First-principles data

| Compound | Symmetry | System | Functional | Remark | Result |
|---|---|---|---|---|---|
| MgIrP | P-62m | As substituting for P (next to 3 Ir and 6 Mg), 16.7% As | r2SCAN | - | N(E) within ~0.4 eV of E_F 0.246 states/eV per atom |
| Sr3NbAl2O9 | P-3m1, trigonal | La-on-Sr substitution (site 2 of 2), 16.7% La | HSE06 | - | N(E) within ~0.4 eV of E_F 0.244 states/eV per atom |
| IrB3 | P63/mmc | neutral B vacancy (4-fold site), 32-atom cell | r2SCAN | - | N(E) within ~0.4 eV of E_F 0.414 states/eV per atom |
| Ni8Zr5Ti3 | I4/mmm | - | BEEF-vdW | doubtful: the cells may be in different spin or electronic states, so their differences needn't come from the stated change | N(E) within ~0.4 eV of E_F 1.172 states/eV per atom |
| Sc6BiO12 | R-3, rhombohedral | - | rev-vdW-DF2 | - | N(E) within ~0.4 eV of E_F 0.576 states/eV per atom |
| HfNbZn2 | P4/mmm, tetragonal | neutral vacant Hf site, 32-atom cell | r2SCAN+D3(BJ)-ATM+SOC | - | N(E) within ~0.4 eV of E_F 0.637 states/eV per atom |
| SnGeSi3 | C2/m, monoclinic | neutral vacant Si site (next to 1 Ge and 3 Sn), 30-atom cell | HSE06 | - | N(E) within ~0.4 eV of E_F 0.166 states/eV per atom |
| Sr2Sn2ZnCdSb4 | Cm, monoclinic | - | MS-PBEl | - | N(E) within ~0.4 eV of E_F 0.166 states/eV per atom |
| In2Al2NAs3 | Amm2 | - | LDA | - | N(E) within ~0.4 eV of E_F 0.194 states/eV per atom |
| Fe2Pt2PdNi3 | P4mm | neutral Ni-on-Fe antisite (next to 4 Ni, 4 Pd and 4 Pt), 32-atom cell | r2SCAN | - | N(E) within ~0.4 eV of E_F 0.702 states/eV per atom; spin polarisation near the Fermi level -54.72 %; net spin magnetic moment per cell 36.99 Bohr magnetons; maximum site-projected spin moment 3.453 Bohr magnetons |
| MnPt6Ni5 | P2/m, monoclinic | - | PBEsol | - | N(E) within ~0.4 eV of E_F 1.455 states/eV per atom; spin polarisation near the Fermi level -9.39 %; VRH shear modulus G 98.63 GPa; E_VRH 258.6 GPa; maximum site-projected spin moment 3.244 Bohr magnetons; isotropic Poisson ratio (VRH) 0.311 |
| ZrMoN2 | P-6m2, hexagonal | S-on-N substitution (next to 3 Mo and 2 Zr), 1 in 16 | rVV10 | - | N(E) within ~0.4 eV of E_F 0.482 states/eV per atom |
| Mn4AuC2As | P-6m2, hexagonal | Ti-on-Mn substitution (site 1 of 2), 1 in 16 | r2SCAN | - | N(E) within ~0.4 eV of E_F 0.395 states/eV per atom; spin polarisation near the Fermi level -14.83 %; net spin magnetic moment per cell 38.13 Bohr magnetons; maximum site-projected spin moment 2.849 Bohr magnetons |
| hexagonal Sb2Te | P-3m1 | Se substituting for Te (6-fold site), 1 in 12 | r2SCAN+D3(BJ) | doubtful | N(E) within ~0.4 eV of E_F 0.141 states/eV per atom |
| Sn2Si5C4Ge3 | Cm, monoclinic | P-on-Ge substitution (next to 4 Si), 16.7% P | r2SCAN | - | N(E) within ~0.4 eV of E_F 0.157 states/eV per atom |
| TiNb6Ga | Amm2, orthorhombic | Mo-on-Ti substitution, 1 in 4 | HSE06 | - | N(E) within ~0.4 eV of E_F 0.812 states/eV per atom |
| Ir5Sn7 | I4mm | Bi substituting for Sn (site 1 of 3), 1 in 21 | LDA | - | N(E) within ~0.4 eV of E_F 0.368 states/eV per atom |
| Sc2AuGa3 | P3m1, trigonal | neutral Sc self-interstitial, 36-atom cell | r2SCAN | - | N(E) within ~0.4 eV of E_F 0.366 states/eV per atom |
| TaZnAl2 | P4/mmm, tetragonal | Sn-on-Ta substitution, 1 in 8 | LDA | - | N(E) within ~0.4 eV of E_F 0.417 states/eV per atom |
| C14 Laves phase Na2Ba | - | - | HSE06 | - | N(E) within ~0.4 eV of E_F 0.709 states/eV per atom |
| Cs2TaF2Br4 | C2/m | - | vdW-DF2 | - | N(E) within ~0.4 eV of E_F 0.316 states/eV per atom |
| V4ZnGeC2 | P-6m2, hexagonal | B-on-C substitution, 1 in 8 | PBEsol | - | N(E) within ~0.4 eV of E_F 0.639 states/eV per atom |
| MgNiIn5 | P4/mmm | neutral In vacancy (11-fold site), 28-atom cell | vdW-DF3-opt2 | - | N(E) within ~0.4 eV of E_F 0.459 states/eV per atom |
| BaCuGa2 | Cmcm | - | AM05+U | - | N(E) within ~0.4 eV of E_F 0.450 states/eV per atom |
| La2Y4LiAg5 | I4/mmm | - | r2SCAN | - | N(E) within ~0.4 eV of E_F 0.833 states/eV per atom; ΔH_mix relative to LaY2Ag3 (P4/mmm) and LaY2Li3 (P4/mmm) -13.59 meV/atom |
| Ta3Sn | P4/mmm, tetragonal | - | PBEsol | - | N(E) within ~0.4 eV of E_F 0.698 states/eV per atom |
| Ce2NiGa10 | I4/mmm, tetragonal | neutral Ga self-interstitial, 26-atom cell | r2SCAN | doubtful: the cells may be in different spin or electronic states, so their differences needn't come from the stated change | N(E) within ~0.4 eV of E_F 0.487 states/eV per atom; spin polarisation near the Fermi level 38.88 %; net spin magnetic moment per cell 4.582 Bohr magnetons; maximum site-projected spin moment 1.042 Bohr magnetons |
| Hf4MnFe3 | P4/mmm, tetragonal | - | PBEsol | - | N(E) within ~0.4 eV of E_F 0.662 states/eV per atom; spin polarisation near the Fermi level -14.93 %; maximum site-projected spin moment 0.452 Bohr magnetons |
| Y2ScAs2 | P4/mbm | neutral As interstitial, 30-atom cell | LDA | - | N(E) within ~0.4 eV of E_F 0.650 states/eV per atom |
| Sr3Pd | Cmcm, orthorhombic | Ca-on-Sr substitution (14-fold site), 1 in 18 | r2SCAN | - | N(E) within ~0.4 eV of E_F 0.694 states/eV per atom |
| 1T-TaS2 | P-3m1 | I substituting for S, 12.5% I | vdW-DF2 | - | N(E) within ~0.4 eV of E_F 0.558 states/eV per atom |
| RhAl5 | I4/mcm, tetragonal | Ag-on-Rh substitution, 12.5% Ag | PBEsol | - | N(E) within ~0.4 eV of E_F 0.334 states/eV per atom |